ordered SnS0.2Se0.8(100) slab (space group C2/m, No. 12), 12.1 Å thick layer
functional: r2SCAN
mean NN distance: 2.734 Å
vertical distance between the film's topmost and bottommost nuclei: 11.82 Å
smallest interatomic separation: 2.624 Å

VHfTaO6(100) slab (space group P42nm, No. 102), 4.7 Å thick layer
functional: HSE06
mean NN distance: 1.884 Å
vertical distance between the film's topmost and bottommost nuclei: 4.344 Å
smallest interatomic separation: 1.833 Å

In4HgSe3 (space group Pmn21), (010) surface, 8.0 Å film
functional: r2SCAN
mean NN distance: 2.709 Å
vertical distance between the film's topmost and bottommost nuclei: 6.171 Å
smallest interatomic separation: 2.575 Å

ScAl2Si(100) slab (space group I-4m2, No. 119), 5.8 Å thick layer
functional: r2SCAN
mean NN distance: 2.702 Å
vertical distance between the film's topmost and bottommost nuclei: 4.237 Å
smallest interatomic separation: 2.618 Å